r²SCAN+D3(BJ) run on Ag₂ZnF₅(001) surface (Cmcm, orthorhombic), film thickness 10.6 Å finished: density of states within about 0.2 eV of the Fermi level = 0.631 states/eV per atom
TM run on Y2SbTe (P4/mmm), (110) surface, 18.3 Å film (remark: doubtful) finished: work function = 3.3 eV
r²SCAN+rVV10 run on Ra₂PbTeO₆(110) surface (Fm3̄m, cubic), film thickness 9.2 Å finished: ionization energy = 4.9 eV
mBEEF run on Cu₂SiS₂Se(010) surface (Imm2, orthorhombic), film thickness 5.5 Å (remark: doubtful: it includes the strain energy of another functional's geometry) finished: surface energy = 0.2 J/m²